Computed values

compound  symmetry  case  theory  remark  near-Fermi-level density of states (DOS, window half-width ≈ 0.2 eV) [states/eV per atom]  spin polarization around the Fermi energy [%]
Nb2Co7(001)  C2/m, no. 12  11.7 Å slab  hybrid DFT (HSE06)  doubtful: the cells may be in different spin or electronic states, so their differences needn't come from the stated change  0.368  3.49